First-principles data

compound & space group & case & method & remark & result \\
\hline
α-Al2O3 & R-3c & C on Al's site next to Mg on Al's site, charge -1, spin 1/2, about C1 symmetry, nucleus: Al with 6 O at 1.76 to 2.08 Å, 2.9 Å from the atom with the most spin & HSE & - & aluminum-27 nuclear quadrupole coupling eQV_zz/h -7.72 MHz; EFG asymmetry (V$_{xx}$ − V$_{yy}$)/V$_{zz}$ 0.66; N↑ − N↓ in the atom's Voronoi cell 0.005 electrons; PAW-sphere s spin population of the atom 0.002 electrons; l = 1 component of the spin population in the atom's PAW sphere 0.002 electrons; d contribution to the site's PAW-sphere spin magnetisation 0.001 electrons \\
wurtzite AlN & P63mc & Y on Al's site next to a vacancy of N, charge -2, spin 1/2, about Cs symmetry, nucleus: Al with 4 N at 1.86 to 1.90 Å, 5.3 Å from the atom with the most spin, mean of 2 alike & PBEsol on HSE06 geometries & - & aluminum-27 nuclear quadrupole coupling eQV_zz/h -2.95 MHz; N↑ − N↓ in the atom's Voronoi cell 0.013 electrons \\
ordered Hf$_{0.5}$Zr$_{0.5}$O$_{2}$ & Pc & pair made of substitutional Y on the Zr site and substitutional Al on the Zr site (Y$_{Zr}$–Al$_{Zr}$), polar orthorhombic phase, Hf and Zr in alternate (001) planes, charge -1, spin 1/2, about C1 symmetry, nucleus: Al with 6 O at 1.91 to 2.01 Å, part of the defect, 1.91 Å from the atom with the most spin & DD-PBE0 on HSE06 geometries & this charge is never the stable one & aluminum-27 nuclear quadrupole coupling eQV_zz/h -4.03 MHz; N↑ − N↓ in the atom's Voronoi cell -0.009 electrons \\